DFT results

compound; space group; case; functional; M_tot per cell [Bohr magnetons]; largest on-site spin moment [Bohr magnetons]
CaLaAgSe3; Cmcm; neutral selenium antisite on the silver site (SeAg), periodic cell with 36 atoms; DD-RSH-CAM; 1; 0.272